First-principles data

With r²SCAN+rVV10, we obtain for one H2 molecule in CaMgSi2O6 in non-crystalline form (at one cell's bottleneck, in a ring of 2 Mg, 3 Si and 5 O atoms, centred 2.01 Å from the nearest atom of the undisturbed glass, closest contact H to O 2.16 Å) (remark: a learned potential made the glass; one of the path's saddles is unconfirmed, so the barrier may be too low) a length of the hop over the barrier of 4.1 Å, a largest net move of an atom of the glass in the hop over the barrier of 0.7 Å, a barrier of that single hop from its shallower side (at coarser settings) of 0.40 eV and a barrier of that single hop from its deeper side (at coarser settings) of 0.50 eV.
With r²SCAN+rVV10, we obtain for one triplet O2 molecule in ZrSiO4 in non-crystalline form (at one cell's bottleneck, in a ring of 5 Zr, 4 Si and 9 O atoms, centred 2.01 Å from the nearest atom of the undisturbed glass, closest contact O to O 2.44 Å) (remark: a learned potential made the glass; bonds of the glass change; the search can miss sites where the gas takes an electron or reacts) a length of the hop over the barrier of 5.0 Å, a largest net move of an atom of the glass in the hop over the barrier of 0.2 Å, a barrier of that single hop from its shallower side (at coarser settings) of 0.72 eV and a barrier of that single hop from its deeper side (at coarser settings) of 0.72 eV.
Calculations on one H2 molecule in As2Se3 in non-crystalline form (closest guest–host pair H···Se at 2.56 Å, in one cell's bottleneck centred 1.98 Å from the nearest atom of the glass without the guest) with r²SCAN+rVV10 (remark: a learned potential made the glass) yield a length of the hop over the barrier of 5.2 Å, a largest net move of an atom of the glass in the hop over the barrier of 1.0 Å, a barrier of that single hop from its shallower side (at coarser settings) of 0.29 eV and a barrier of that single hop from its deeper side (at coarser settings) of 0.50 eV.